Calculated properties

At the r²SCAN level, Hf₄In₃Mn (P4/mmm) shows a formation energy of -0.21 eV/atom.

According to r2SCAN+U, Mg₄Mo₃O₁₂ (Pnma) has a formation energy of -2.42 eV/atom.

According to r²SCAN, Sc₆Te₂Zn (P6̄2m) has a formation energy of -0.70 eV/atom.

At the r²SCAN level, La2YPd2 (P4/mbm) shows a formation energy of -0.68 eV/atom.

According to r2SCAN+rVV10, Cl₂H₄HgN (Cm) has a formation energy of -0.58 eV/atom.

According to r²SCAN, CoNi₃Y₄ (Pmm2) has a formation energy of -0.28 eV/atom.

According to r²SCAN, Cu₃S₃SeSn (Cm) has a formation energy of -0.41 eV/atom.

At the r²SCAN level, MoPd₂Rh (P4mm) shows a formation energy of -0.10 eV/atom.